DFT results

compound & space group & functional & result \\
\hline
CsZnTlF₄ & No. 42 & r2SCAN & electron effective mass 0.60 electron masses \\
KAlSeS & C2 & PBEsol & onset of strong absorption (10 per μm) 4.020 eV; reflectance at 589 nm 14.85 %; refractive index at 589 nm 2.254; extinction coefficient at 589 nm 0.000; refractive index at 193 nm 2.299; extinction coefficient at 193 nm 1.745 \\